Computed values

Within r²SCAN, ScPS2 (C2/c, No. 15) is found to have a volume of 19.9 Å³/atom.
Ca3Hg2Ga (P4/mmm, No. 123) was studied in GGA-PBEsol, where its volume equals 25.0 Å³/atom.